DFT results

[transition-state theory on rev-vdW-DF2//r2SCAN+rVV10] a-SiO2 slab with 4.1 surface OH per nm², reaction O-H* + Si(OH)(OtBu)3 → O-Si(OH)(OtBu)2* + tBuOH (Si(OH)(OtBu)3 = tris(tert-butoxy)(hydroxy)silane), 1.45 nm² periodic slab, gas held at 10 Pa (remark: this method missed its lab check on sticking probabilities; one patch of a glass that a learned potential made; the slab has a lower form; with estimated vibrations): log10(net TOF / s⁻¹) at 150 °C, without competing reactions = -5.1, log10(net TOF / s⁻¹) at 250 °C, without competing reactions = -4.4, log10(net TOF / s⁻¹) at 350 °C, without competing reactions = -4.4, log10(net TOF / s⁻¹) at 450 °C, without competing reactions = -4.4